formula  space group  case  experimental value  theory  Weiss temperature θ from a fit to spin-configuration energies [K]
V2O3  Ibca  transition: Néel  V2O3 (phase not stated): Curie-Weiss temperature -600 K (metallic phase above 168 K, magnetic susceptibility)  r2SCAN+U fit to orders  24
Au2ScCrS4  C2/c  transition: Néel  -  r2SCAN fit to orders  51
Li2Mn(CO3)2(O2)  P-1  transition: Néel  -  r2SCAN+U fit to orders  -53
MnGeO4  I41md  transition: Néel  -  r2SCAN fit to orders  -136
wurtzite MnO  P63mc  transition: Néel  MnO (fcc, Fm-3m): Curie-Weiss temperature -610 K  r2SCAN fit to orders  -1503